DFT results

m-HfO2, complex formed by an interstitial H atom and a substitutional In impurity at the Hf site (H_i–In_Hf), charge -1, spin 1/2, about C1 symmetry, nucleus: Hf with 7 O at 2.05 to 2.23 Å, 3.35 Å from the atom with the most spin by DD-PBE0 on HSE06 geometries (remark: this charge is never the stable one) -> N↑ − N↓ in the atom's Voronoi cell 0.032 electrons
4H-SiC (P6_3mc), complex formed by a substitutional vanadium impurity at the Si site and a substitutional Ga impurity at the Si site, 4H polytype, charge -1, spin 1/2, on the hexagonal site of Si and the quasi-cubic site of Si, about Cs symmetry, nucleus: C with 3 Si at 1.87 Å and 1 V at 1.97 Å, 1.97 Å from the atom with the most spin, mean of 2 alike by r2SCAN on HSE06 geometries -> N↑ − N↓ in the atom's Voronoi cell -0.008 electrons